Computed values

Formula, Case, Method, "Ce off-site displacement, q = -1 [Å]"
beta-Si3N4, Ce substituting for Si, HSE06, 2.18